Simulation summary

MACE-MPA-0 (machine-learned potential) run on Si4CSn3 in Pm (remark: without LO-TO splitting) finished: top zone-centre optical mode = 558 cm^-1
PBE+D3(BJ) run on MgSiSb2 in Pna21 finished: heat of formation = 0.0 eV atom⁻¹
PBE0 run on Ag1 Rb1 Se1 in F-43m, #216 finished: theoretical bandgap energy = 1.8 eV
PBEsol run on Ga1 In1 N5 Sc3 in Cm, #8, (001) biaxial strain, ε = +1.2% finished: a = 10.61 angstrom, unit-cell edge length b = 3.198 angstrom, c-axis lattice parameter = 7.678 angstrom, mass density = 5.714 g/cm3, mean distance to the closest neighbouring atom = 2.188 angstrom, shortest bond length from Sc to its first coordination sphere = 2.174 angstrom
PBE run on Al2 B3 Sb5 in C2, #5 finished: ε_s = 14
mBJ run on Ge1 Hf1 O4 in Cmmm, #65 finished: CBM effective mass = 0.41 m0
SevenNet-0 (machine-learned potential) run on ScAlO3 in C2/m finished: minimum optical phonon frequency ω_min at the Γ point (imaginary modes negative) = 119.7 cm^-1
PBEsol run on La2TiMoN4 in P-6m2 finished: V/N = 13 Å3/atom